Simulation summary

Compound  Case  Theory  Remark  Result
amorphous SiO$_2$ surface bearing 4.1 OH groups per nm²  trichloro(cyclopentadienyl)hafnium adsorbed, 1.45 nm² cell, gas at 10 Pa  transition-state theory on optB88-vdW//r2SCAN+rVV10  not checked against measurements; one patch of a glass that a learned potential made; the slab has a lower form  log10 of the equilibrium fractional coverage by the intact molecule at 250 °C, ignoring reactions -5.3
HfCl$_4$ adsorbed on AlN(0001) with OH on 3/4 of the top Al atoms and H$_2$O on the remaining 1/4  coverage 1.00 per nm², intact  r2SCAN+rVV10  not checked against measurements; the slab has an unscreened polarization field; the surface is metastable, as it has a lower form; at best metastable, as a reacted form is lower in r2SCAN+rVV10; a bond of the surface opens  adsorbate binding energy E$_b$ (more negative = stronger binding) -2.22 eV
freestanding Hf$_{0.5}$Zr$_{0.5}$O$_2$ membrane with (101) faces and 8 cation layers, derived from the polar oIII polymorph (Pca2_1)  polar axis c, Hf and Zr in alternate planes, with 3 H2O taken up on each face per 37 Å² cell  one-shot HSE06 on r2SCAN+rVV10 orbitals and geometries  not checked against measurements; it may have no barrier to the lower form; sensitive to the arrangement of H; only metastable; the k-mesh can miss a band edge  χ (bulk CBM, P⁺ surface) -0.36 eV; electron affinity (EA) based on the bulk conduction band edge, on the face with negative polarisation charge 2.49 eV
reaction CH$_2$C(CH)O* + O* → CH$_2$C(C)O* + OH* on the Ru(10-11) surface  -  rev-vdW-DF2  this method missed its lab check  E$_{TS}$ − E$_{IS}$, with the reactants adsorbed separately as the initial state 1.36 eV